Simulation summary

gaseous Be(NEtMe)2
functional: PBE0-D3(BJ)
Be-L bond length (L bound through N): 1.511 angstrom
intrinsic atomic orbital charge on the central Be: 1.55 e
QTAIM charge on the central Be: 1.69 e